Calculated properties

r2SCAN predicts that substitutional Co on the Ru sublattice at an anti-phase boundary on (110) in cubic AlRu (Pm$\bar{3}$m) (1/2[1$\bar{1}$1] translation, with the structure then moved off ideal parallel to the fault plane) has a d$_{NN}$(Co), site closest to fault plane of 2.571 Å, a Co nearest-neighbour distance far from the fault plane of 2.55 Å and a V$_{rel}$ (far from the fault) of -3.1 Å^3.

r2SCAN gives Co_i in a-SiCN:H ([H] = 39 at.%) (in the +1 charge state, mean over the most stable site of each cell) (remark: this method missed its lab check; the glass is a bond-switching model) a nearest-neighbor distance of Co of 1.81 Å.

r2SCAN predicts that an extra Co atom in amorphous Si2N2O (charge 0, mean over cells' lowest sites) (remark: this method missed its lab check; a learned potential made the glass; the guest binds to a flaw of the glass in some cells) has a nearest-neighbor distance of Co of 1.93 Å.

PBEsol predicts that substitutional Co on the Al site at the 1/2⟨110⟩ 60° dislocation in cubic Al (Fm$\bar{3}$m) (1/2⟨110⟩(111) slip system, dislocation line along ⟨110⟩, one defect every 8.5 Å along the dislocation) has a d$_{NN}$(Co) at the dislocation core of 2.56 Å, a Loewdin partial charge of the cobalt atom at the dislocation core of 0.49 e, a core-centre distance of the minimum-energy site of 2.9 Å and a Voronoi excess volume of its most favourable core site before segregation of -2.3 %.